Calculated properties

- LiCl(100)/Sr3BiN(100): r²SCAN+rVV10 work of interfacial separation 0.568 J m-2, minimum atom–atom distance between film and substrate 1.93 Å, interface dipole 0.899 eV